First-principles data

Within r²SCAN, the rhombohedral SnInBr3(0001) surface (R-3) (14.2 Å thick) is found to have an ionization potential (IP) of 5.30 eV.
Within PET-OMat-S (machine-learned potential), the (0001) surface of Fe4Co3 (R-3m) (11.3 Å film) is found to have a surface energy γ of 2.50 J/m2.
Within r2SCAN+D3(BJ), a neutral Se-site vacancy (site 2 of 5) in monoclinic ordered HfS0.5Se1.25Te0.25 (Pm) (48-atom supercell) (remark: doubtful: the moment doesn't fit the electron count, so bands are partly filled on this k-mesh) is found to have a total magnetic moment per cell of 0.509 Bohr magnetons and a maximum spin magnetic moment on a single atom of 0.055 Bohr magnetons.
Within HSE06, the trigonal HgCd2SSe2(11-20) surface (P3m1) (4.3 Å thick) is found to have a conduction band minimum below the vacuum level of 3.68 eV.
An Y dopant on a Zr site (site 1 of 4) in trigonal Zr5Te6 (P-3m1) (substitution level 1/15) was studied in r²SCAN, where its mean density of states in a window of roughly ±0.4 eV centred on EF equals 0.605 states/eV per atom.
rhombohedral ordered Sn0.125Ge0.875 (R3) was studied in TASK, where its mean density of states in a window of roughly ±0.4 eV centred on EF equals 0.171 states/eV per atom.
Within rev-vdW-DF2, a Ni dopant on a Ga site in 2H β-gallium(II) selenide (substitution level 1/16) (remark: doubtful: it includes the strain energy of another functional's geometry) is found to have a substitution energy of 1.67 eV.
The (100) surface of Fe2ZnAl (I-4m2) (7.2 Å film) was studied in HSE06, where its E_vac − EF equals 4.23 eV.
the orthorhombic RhMnP(001) surface (Pnma) (14.0 Å thick) was studied in PET-OMat-S (machine-learned potential), where its surface energy γ equals 1.47 J/m2.
A neutral N-site vacancy (next to 4 Nb and 2 Ta) in orthorhombic ordered Ta0.25Nb0.75N (Amm2) (24-atom supercell, elemental reference states) was studied in HSE06 (remark: doubtful: it includes the strain energy of another functional's geometry), where its E_form equals 4.96 eV.
Within HSE06, a Zr dopant on a Sc site in tetragonal Ga5MoSc2 (I4mm) (substitution level 1/8) is found to have a substitution energy of 0.20 eV.
monoclinic Sn8AgPd2 (C2/m) was studied in GGA-PBEsol (remark: without LO-TO splitting), where its highest phonon wavenumber at q = 0 (without LO–TO splitting) equals 167 cm-1.